r2SCAN+rVV10 gives HfWO4 (Cmmm) a volume per atom of 12.0 Å³ per atom.

r²SCAN gives LaCu3 (Pnma) a density of 7.80 g/cm^3, a decomposition energy ΔE_d (compound minus competing phases) of 23 meV atom⁻¹, an E_coh of 4.05 eV per atom and an electronic DOS g(E_F) of 0.45 per eV per atom.

r2SCAN+rVV10 predicts that BiSc3Te2(01-12) (R-3m) has a work function φ of 3.85 eV.

r²SCAN predicts that BiPtSe (P213) has a compression modulus of 101 GPa.

r²SCAN predicts that Ta2Ni3(112) (P4/nmm) (spin-unpolarized) has a specific surface energy of 2.69 J m-2.

r2SCAN+rVV10 predicts that BaSb2F12 (P-1) has a density of 4.86 g/cm^3, a decomposition energy ΔE_d (compound minus competing phases) of -52 meV atom⁻¹ and an E_coh of 4.17 eV per atom.

r²SCAN gives HoZnIn(11-24) (P6_3/mmc) a work function φ of 3.77 eV.

r2SCANh predicts that a neutral Te vacancy defect in Cs2CdTe2 (Ibam) (tellurium-rich environment) has an E_f of 2.94 eV.

r²SCAN gives AuAsN2(103) (I-42d) (remark: perhaps lowered by a distortion) a specific surface energy of 0.35 J m-2.

r²SCAN gives olivine-type Mg2SiSe4 a density of 3.97 g/cm^3, a decomposition energy ΔE_d (compound minus competing phases) of -18 meV atom⁻¹ and an E_coh of 3.69 eV per atom.

r²SCAN predicts that K3BN2 (P2_1/c) has a magnetic moment of 0.00 μ_B/atom.

r²SCAN gives the (110) surface of BiMg2O2(PO4) (Cmcm) a specific surface energy of 1.06 J m-2.

DD-r2SCANH gives Li2BeCl4 (Pnma) a DD-r2SCANH minimum direct gap minus fundamental gap of 0.00 eV.

HSE predicts that Pb2Bi2Se5 (P-3m1) has a calculated min. direct gap of 0.74 eV and a calculated SOC-corrected band gap of 0.00 eV.

r2SCAN+U predicts that Ca8Cr7AsF40 (P-1) has a ΔH_f of -3.48 eV per atom.

revTPSS gives Ti3AuN (Pm-3m) a ΔH_f of -1.07 eV per atom.